| Compound | Case | Theory | Remark | Quadrupole coupling C_Q of ¹⁷O [MHz] | Field-gradient asymmetry η |
|---|---|---|---|---|---|
| amorphous InGaZnO<sub>4</sub> quenched at 270 K/ps | O atom (bonded to 1 In, 1 Ga and 1 Zn at 1.83 to 2.08 Å), pristine structure from quench run 1 | DFT-r2SCAN | such values missed their lab check; a learned potential made the glass | 4.79 | 0.47 |